DFT results

## ordered In0.375Ga0.625P0.25As0.75 (R3m, no. 160), +0.8% biaxial strain in the (0001) plane
DFT (r2SCAN) results
strain energy: 1.400 meV atom⁻¹
mean in-plane stress σ∥ (positive = tensile): 1.141 GPa

## YScIn2N4 (P4/mmm, no. 123), +3.6% biaxial strain in the (001) plane, other dimensions held
PET-OMAD-S (machine-learned potential) results
strain energy: 36.29 meV atom⁻¹
mean in-plane stress σ∥ (positive = tensile): 11.71 GPa

## Sr2OIBr (Ima2, no. 46), +1.5% biaxial strain in the (100) plane
MACE-MPA-0 (machine-learned potential) results
strain energy: 2.052 meV atom⁻¹
mean in-plane stress σ∥ (positive = tensile): 0.674 GPa

## HfAuIn (F-43m, no. 216), -1% biaxial strain in the (001) plane
MS0 results
strain energy: 2.760 meV atom⁻¹
mean in-plane stress σ∥ (positive = tensile): -1.986 GPa

## CsRbHCl (R3m, no. 160), +0.8% biaxial strain in the (0001) plane
DFT (LDA) results
strain energy: 0.292 meV atom⁻¹
mean in-plane stress σ∥ (positive = tensile): 0.176 GPa

## AlCu (P6/mmm), +2.4% uniaxial strain along [1-100], other dimensions held
AM05 results
remark: doubtful
strain energy: 4.761 meV atom⁻¹

## tin dioxide (Pbca, no. 61), +1.5% biaxial strain in the (001) plane, other dimensions held
DFT (PBEsol) results
strain energy: 6.559 meV atom⁻¹
mean in-plane stress σ∥ (positive = tensile): 5.898 GPa

## Ga2NAs (P3m1, no. 156), +1.5% biaxial strain in the (11-20) plane
N12 results
strain energy: 3.373 meV atom⁻¹
mean in-plane stress σ∥ (positive = tensile): 2.447 GPa

## W3MoS4Te4 (P3m1), -2% biaxial strain in the (0001) plane
PET-OMAD-S+D3(BJ) (machine-learned potential) results
strain energy: 11.53 meV atom⁻¹
mean in-plane stress σ∥ (positive = tensile): -4.888 GPa

## ordered Hf0.5Ti0.5Au (P4mm, no. 99), -0.75% biaxial strain in the (001) plane
PET-MAD-S 1.6 (machine-learned potential) results
strain energy: 1.064 meV atom⁻¹
mean in-plane stress σ∥ (positive = tensile): -1.248 GPa

## B3 aluminum arsenide, +1.5% biaxial strain in the (110) plane
DFT (PBEsol) results
strain energy: 4.638 meV atom⁻¹
mean in-plane stress σ∥ (positive = tensile): 2.162 GPa

## Mg2Pd3Sb (P-3m1, no. 164), +2.4% biaxial strain in the (0001) plane, other dimensions held
hybrid DFT (HSE06) results
remark: doubtful
strain energy: 14.32 meV atom⁻¹